Simulation summary

bare (001) surface of monoclinic HfO2, surface Hf atom (bonded to 5 O, and to 2 Cl of the adsorbate; 0.8 Å below the adsorbate-free surface's top heavy atom) beside intact adsorbed TaCl5, surface coverage 0.95 nm⁻²; r2SCAN on r2SCAN+rVV10 geometries (remark: the surface is metastable, as it has a lower form; at best metastable, as a reacted form is lower); Bader charge on Hf in the ground state 2.56 e; q_Bader(Hf) with the core hole (hole charge included) 2.68 e